Task: estimate the OFR2 result for Au2TiAl (space group Fm-3m).
Answer: net magnetization 0.00 μB per atom